1. Na2LaGe4 in Immm, (001) surface: r2SCAN work function Φ 2.32 eV
2. rhombohedral Lu₂FeAl₃ in R3̄m, (022̄1)-oriented surface: r2SCAN work function Φ 3.69 eV
3. cubic LiRhAl₂ in Fm3̄m, (331)-oriented surface: r2SCAN work function Φ 3.96 eV
4. orthorhombic LuPdGa₂ in Cmcm, (170)-oriented surface: r2SCAN work function Φ 3.69 eV
5. tetragonal La₂SnTe in I4₁/amd, (101)-oriented surface: r2SCAN work function Φ 3.31 eV
6. tetragonal Dy₂MgSi₂ in P4/mbm, (110)-oriented surface: r2SCAN work function Φ 3.35 eV
7. Pd2Sb in Cmc21, (130) surface: r2SCAN work function Φ 4.69 eV
8. orthorhombic HfTa₂C₃ in Immm, (103)-oriented surface: r²SCAN+rVV10 work function Φ 3.42 eV
9. monoclinic Zr₄Cu₂In₅ in P2/m, (102̄)-oriented surface: r2SCAN work function Φ 4.35 eV
10. orthorhombic TaV₃C in Pnma, (203)-oriented surface: PBEsol work function Φ 4.14 eV
11. Th5GeS4 in Immm, (103) surface: r2SCAN work function Φ 2.77 eV
12. hexagonal Sc₂GaTe in P6₃/mmc, (101̄0)-oriented surface: r²SCAN+rVV10 work function Φ 3.30 eV
13. orthorhombic HfMoSi in Pnma, (110)-oriented surface: r2SCAN work function Φ 3.94 eV
14. hexagonal Nb₄GaC₃ in P6₃/mmc, (101̄2)-oriented surface: r2SCAN work function Φ 3.50 eV
15. Th3Pd4 in R-3, (02-21) surface: r²SCAN+rVV10 work function Φ 3.21 eV
16. tetragonal Tb₂TiAl₉ in P4/mmm, (110)-oriented surface: r2SCAN work function Φ 3.78 eV
17. monoclinic MnFeB in C2/m, (011)-oriented surface: r2SCAN work function Φ 4.77 eV
18. monoclinic La₄GeAsTe₂ in P2/m, (111)-oriented surface: r²SCAN+rVV10 work function Φ 3.13 eV
19. orthorhombic Hf₃Cu₄Ga₄ in Immm, (015)-oriented surface: r2SCAN work function Φ 4.30 eV
20. hexagonal Zr₃TlC₂ in P6₃/mmc, (101̄0)-oriented surface: r2SCAN work function Φ 3.53 eV
21. tetragonal YCuSb₂ in P4/nmm, (101)-oriented surface: r2SCAN work function Φ 4.54 eV
22. FeRu in Pm-3m, (201) surface: r2SCAN work function Φ 4.28 eV
23. Heusler Co₂FeSn in Fm3̄m, (311)-oriented surface: r2SCAN work function Φ 4.20 eV
24. rhombohedral TaV₂C₂ in R3̄m, (0001)-oriented surface: r2SCAN work function Φ 4.46 eV
25. cubic Nb₆AuSb in Pm3̄, (210)-oriented surface: r2SCAN work function Φ 4.10 eV
26. HfCu2 in I4/mmm, (103) surface: r2SCAN work function Φ 4.25 eV
27. half-Heusler magnesium silver antimonide, (110)-oriented surface: r2SCAN work function Φ 4.16 eV
28. β-NbPd₃, (010)-oriented surface: r2SCAN work function Φ 4.77 eV
29. CuAsTe in Pnma, (010) surface: PBEsol work function Φ 4.83 eV
30. orthorhombic Sc₃Se in Pnma, (201)-oriented surface: r2SCAN work function Φ 3.28 eV
31. tetragonal Pt₄Zn₃Al in I4/mmm, (001)-oriented surface: r2SCAN work function Φ 4.20 eV
32. cubic LuRh₃C in Pm3̄m, (110)-oriented surface: r²SCAN+rVV10 work function Φ 3.96 eV